Formula & System & Method & Remark & Result \\
\hline
reaction SiH3CH3* → CH3* + SiH3* on Si-terminated TaSi2(10-12) precovered with 7.9 CH3 per nm² & 1.53 nm² surface supercell & harmonic transition-state theory on r²SCAN+rVV10//rev-vdW-DF2 & the same calculation in rev-vdW-DF2 missed its lab check on clean surfaces' barriers; the surface itself rearranges; the layer rearranges into a higher form than its reference, and a lower one may exist; the layer has a lower arrangement that the search missed; the barrier may be too high, as the path starts above the reactants' lowest state; counts from the reactant's rearranged layer; the top may be too high, as its layer is in a higher form than the reactant's; further bonds break past the saddle & log10 of the reverse reaction rate per site in s⁻¹ at unit coverages and 300 °C -6.2 \\
gas-phase ligand exchange Zn(C2H5)2 + Al(N(CH3)2)3 → Zn(N(CH3)2)(C2H5) + Al(N(CH3)2)2(C2H5) & - & ωB97X-D3(BJ) & - & Zn–N internuclear separation for the new bond in the first-listed product 1.82 Å; Mayer bond order (MBO) of the newly formed Zn–N bond in the first product 0.98; first product's Hirshfeld charge on zinc 0.50 e; length of the new aluminum–carbon bond in the second reaction product 1.96 Å; Al–C Mayer bond order in the second product (new bond) 1.06; partial atomic charge of aluminum in the second product (Hirshfeld method) 0.56 e \\